DFT results

Formula	Space group	System	experimental value	Method	Remark	Result
In₅GaP₆	P31m, No. 157	-	-	PET-OMAD-S (machine-learned potential)	-	bulk modulus 66 GPa
(112̄0)-oriented Cd₄As₂S surface	P3m1, No. 156	6.7 Å thick	-	GGA-PBE	doubtful: it includes the strain energy of another functional's geometry	surface energy per unit area 0.23 J/m2
Mo2SeSTe2	-	sheet	-	GGA-PBEsol	doubtful	IP 5.73 eV
BaCuP	P6₃/mmc, No. 194	-	-	PW91	-	DOS near E_F (about ±0.4 eV) 0.204 states/eV per atom
zinc-blende GaN	-	-	band gap 3.3 eV (zincblende, 0 K)	HSE06@PBE	-	calculated min. direct gap 2.744 eV
MgZnGaAl3O8	R3m	-	-	GGA-PBE	doubtful: it includes the strain energy of another functional's geometry	ΔE_mix vs. R3̄m Zn₂GaAl₃O₈ and R3̄m Mg₂GaAl₃O₈ -1.749 meV atom⁻¹
K2TiF6	P-3	neutral K vacancy, 27-atom cell	-	GGA-PBE	-	net spin magnetic moment per cell 1 μ_B; maximum site-projected spin moment 0.069 μ_B
(110)-oriented PtAu surface	P4/mmm, No. 123	6.0 Å thick	-	GGA-PBE	-	E_vac − E_F 5.53 eV